compound & space group & system & theory & remark & overall reaction energy per atom removed [eV] \\
\hline
bulk In2O3 & Ia-3 & etch reaction 1/2 In2O3(s) + 3 HCl(g) + 2 N2H4(g) → InCl3(N2H4)2(g) + 1.5 H2O(g) & HSE06-D3(BJ)//r2SCAN+rVV10 & only r2SCAN+rVV10 has a lab check's verdict & -2.61 \\
CuCl2(001) & - & reaction Cu* + 2 Cl* + C2H6(g) → Cu vacancy + CuCl(C2H5)(g) + HCl(g) at a top Cu atom (originally bonded to 4 Cl), A = 1.67 nm² per surface cell & rev-vdW-DF2//r2SCAN+rVV10 & r2SCAN+rVV10 missed its lab check on which materials etch; a lower magnetic state may exist; its electronic state is in doubt & 4.07 \\
LaF3(0001) & - & reaction La* + 3 F* + 3 HCl(g) → La vacancy + LaCl3(g) + 3 HF(g) at a top La atom (originally bonded to 9 F), A = 1.33 nm² per surface cell & ωB97M-V//r2SCAN+rVV10 & r2SCAN+rVV10 missed its lab check on which materials etch & 6.64 \\
MgF2(110) & - & reaction Mg* + 2 F* + 2 Al(CH3)3(g) → Mg vacancy + Mg(CH3)2(g) + 2 AlF(CH3)2(g) at a top Mg atom (originally bonded to 5 F), A = 1.58 nm² per surface cell & r2SCAN+rVV10 & this method missed its lab check on which materials etch & 6.14 \\
δ-phase ZnCl2(100) & - & reaction Zn* + 2 Cl* + N2H4(g) → Zn vacancy + ZnCl2(N2H4)(g) at a top Zn atom (originally bonded to 4 Cl), A = 1.82 nm² per surface cell & RPBE//r2SCAN+rVV10 & not checked against measurements & 0.51 \\
β-ZrF4(100) & - & reaction Zr* + 4 F* + 2 CH3OH(g) → Zr vacancy + ZrF2(OCH3)2(g) + 2 HF(g) at a top Zr atom (originally bonded to 6 F), 1.54 nm² cell & rev-vdW-DF2//r2SCAN+rVV10 & r2SCAN+rVV10 missed its lab check on which materials etch & 3.33 \\
fluorinated α-Al2O3(0001), with 10.2 F per nm² & - & reaction Al* + 3 F* + 2 PMe3(g) → Al vacancy + AlF3(PMe3)2(g) at a top Al atom (originally bonded to 3 F and 3 O), in a rebuilt form of the surface, 1.37 nm² cell & rev-vdW-DF2//r2SCAN+rVV10 & not checked against measurements; the starting site has a lower form; the surface has many rebuilt forms, and lower ones may exist & 1.96 \\
ZnF2 in its bulk form & P42/mnm & etch reaction ZnF2(s) + 2 HBr(g) → ZnBr2(g) + 2 HF(g) & HSE06-D3(BJ)//r2SCAN+rVV10 & only r2SCAN+rVV10 has a lab check's verdict & 0.75 \\